Simulation summary

Task: estimate the r2SCAN-L result for LiYCu4 in F-43m.
Answer: computed Eg 0.00 eV

Task: estimate the DD-RSH-CAM result for CaSr3S4 in P4/mmm (+3% biaxial strain in the (100) plane, other dimensions held).
Answer: computed Eg 4.32 eV

Task: estimate the HSE06 result for Zr₂TeS in Pmc2₁, No. 26.
Answer: computed Eg 0.00 eV

Task: estimate the HSE06 result for Sr₂La₂O₂Te₃ in C2/m, No. 12.
Answer: computed Eg 1.67 eV

Task: estimate the GW (G0W0 from HSE06) result for Sc₂SSeH₂ in P-3m1, No. 164.
Answer: computed Eg 2.35 eV

Q: What does r2SCAN give for ScGe₂SbSe₅ in Cm, No. 8 (remark: doubtful)?
A: The computed Eg is 0.78 eV.

Q: What does LDA give for VMo3S2Se6 in P3m1?
A: The computed Eg is 0.00 eV.

Task: estimate the HSE06 result for Li₂BaTiO₄ in I-42m, No. 121.
Answer: computed Eg 6.12 eV

Task: estimate the PBEsol result for FrTl₂NbS₄ in I-42m, No. 121 (uniaxial strain ∥ [110]: -0.8%).
Answer: computed Eg 2.35 eV

Q: What does LDA give for Nb₂GaC in R3m, No. 160?
A: The computed Eg is 0.00 eV.

Task: estimate the DD-r2SCANH result for CsRbLiGaH₆ in P3m1, No. 156.
Answer: computed Eg 3.68 eV

Task: estimate the r2SCANh+SOC result for Ca₂CdIBr₅ in Cm, No. 8 (uniaxial strain ∥ [010]: -1.2%).
Answer: computed Eg 3.73 eV